KCuVSe3 in Cmcm
functional: DFT (r2SCAN)
density: 4.76 g/cm³
energy above competing phases: 75 meV/atom
cohesive energy: 3.71 eV/atom
states at Fermi level: 0.63 per eV per atom

LiZrCu<sub>2</sub>P<sub>2</sub> in #164, no spin
functional: DFT (r2SCAN)
density: 5.24 g/cm³
cohesive energy: 4.37 eV/atom
states at Fermi level: 0.26 per eV per atom

YRhGe<sub>2</sub> in #62
functional: DFT (r2SCAN)
density: 7.76 g/cm³
cohesive energy: 5.15 eV/atom
states at Fermi level: 0.17 per eV per atom

Ta<sub>4</sub>W<sub>3</sub>Ge in #140
functional: DFT (r2SCAN)
density: 16.53 g/cm³
cohesive energy: 7.50 eV/atom
states at Fermi level: 0.41 per eV per atom

CsFeCrO4 in I-4
functional: DFT (PBE)
density: 3.57 g/cm³
energy above competing phases: 34 meV/atom
cohesive energy: 4.92 eV/atom
states at Fermi level: 0.38 per eV per atom

Sr<sub>3</sub>Fe<sub>4</sub>O<sub>7</sub> in #65
functional: r2SCAN+U
density: 5.09 g/cm³
energy above competing phases: 47 meV/atom

Ba2TiVO6 in I4mm
functional: r2SCAN+U
density: 6.09 g/cm³
energy above competing phases: 39 meV/atom

antiperovskite Mg<sub>3</sub>AsN
functional: DFT (r2SCAN)
density: 3.62 g/cm³
energy above competing phases: -35 meV/atom
cohesive energy: 3.45 eV/atom

RbCr2F6 in Imma
functional: r2SCAN+U
density: 3.61 g/cm³

MnCo<sub>3</sub>C in #221
functional: DFT (PBE)
density: 7.69 g/cm³
energy above competing phases: 83 meV/atom
cohesive energy: 5.30 eV/atom
states at Fermi level: 0.68 per eV per atom

CrB-type scandium monosilicide, no spin
functional: DFT (PBE)
density: 3.34 g/cm³
cohesive energy: 5.18 eV/atom
states at Fermi level: 0.53 per eV per atom
experimental value: ScSi (Cmcm): density = 3.363 g/cm³ (X-ray)

Cs<sub>3</sub>Mo<sub>2</sub>F<sub>9</sub> in #160
functional: r2SCAN+U
density: 4.51 g/cm³
energy above competing phases: 31 meV/atom

Sr<sub>3</sub>Al<sub>2</sub>Te<sub>2</sub>O<sub>12</sub> in #115
functional: DFT (r2SCAN)
density: 5.63 g/cm³
energy above competing phases: 56 meV/atom
cohesive energy: 5.11 eV/atom

Be2PF in R-3m
functional: DFT (r2SCAN)
density: 2.18 g/cm³
energy above competing phases: 140 meV/atom
cohesive energy: 4.35 eV/atom

Sr<sub>2</sub>InTaO<sub>6</sub> in #146
functional: DFT (r2SCAN)
density: 6.43 g/cm³
energy above competing phases: 103 meV/atom
cohesive energy: 5.97 eV/atom

Ba4ThSb2Se3 in R3m
functional: r2SCAN+rVV10
density: 5.68 g/cm³
cohesive energy: 4.79 eV/atom

K<sub>5</sub>CuSb<sub>2</sub> in #166
functional: DFT (r2SCAN)
density: 2.92 g/cm³
energy above competing phases: 1 meV/atom
cohesive energy: 2.15 eV/atom

CsNbI<sub>3</sub> in #194
functional: DFT (PBE)
density: 4.89 g/cm³
cohesive energy: 3.10 eV/atom

NaTe in #136
functional: r2SCAN+rVV10
density: 3.14 g/cm³
energy above competing phases: 109 meV/atom
cohesive energy: 2.56 eV/atom

LiLa2RuO6 in P21/c
functional: DFT (PBEsol)
density: 6.64 g/cm³

NiBe<sub>5</sub> in #216
functional: DFT (r2SCAN)
density: 3.57 g/cm³
cohesive energy: 4.19 eV/atom
states at Fermi level: 0.17 per eV per atom

Ta5ZnB2 in I4/mcm
functional: DFT (PBE)
density: 14.31 g/cm³
energy above competing phases: 72 meV/atom
cohesive energy: 7.16 eV/atom
states at Fermi level: 0.59 per eV per atom

NpSe2 in Cmcm
functional: DFT (r2SCAN)
density: 8.53 g/cm³
energy above competing phases: -20 meV/atom
cohesive energy: 4.82 eV/atom
states at Fermi level: 0.57 per eV per atom

B2 rubidium bromide
functional: r2SCAN+rVV10
density: 4.06 g/cm³
cohesive energy: 3.14 eV/atom
experimental value: RbBr (Fm-3m): density = 3.35 g/cm³ (single crystal, 300 K), cohesive energy = 584 kJ/mol, or 3.03 eV per atom (heats of formation)

KBaTa<sub>2</sub>O<sub>6</sub> in #123
functional: DFT (r2SCAN)
density: 7.96 g/cm³
cohesive energy: 6.65 eV/atom
states at Fermi level: 0.181 per eV per atom

LaCo2B2C in I4/mmm
functional: DFT (r2SCAN)
density: 6.85 g/cm³
energy above competing phases: 111 meV/atom
cohesive energy: 5.85 eV/atom
states at Fermi level: 0.35 per eV per atom

ordered Au<sub>3</sub>I<sub>0.5</sub>Br<sub>1.5</sub> in #63
functional: DFT (r2SCAN)
density: 8.87 g/cm³
energy above competing phases: 42 meV/atom
cohesive energy: 2.65 eV/atom

TbNiIn in #189
functional: DFT (PBE)
density: 8.97 g/cm³
energy above competing phases: -14 meV/atom
states at Fermi level: 0.90 per eV per atom

TiV<sub>6</sub>Ge<sub>6</sub> in #191
functional: DFT (r2SCAN)
density: 6.80 g/cm³
energy above competing phases: 13 meV/atom
cohesive energy: 4.72 eV/atom
states at Fermi level: 0.39 per eV per atom

dicalcium ferrite in #26
functional: DFT (r2SCAN)
density: 3.98 g/cm³
energy above competing phases: 14 meV/atom
cohesive energy: 5.49 eV/atom
experimental value: Ca2Fe2O5 (Pnma): density = 4.01 g/cm³

BeCN<sub>2</sub> in #122
functional: DFT (r2SCAN)
density: 2.16 g/cm³
cohesive energy: 5.78 eV/atom

SrMgCo<sub>2</sub>O<sub>6</sub> in #15
functional: r2SCAN+U
density: 4.26 g/cm³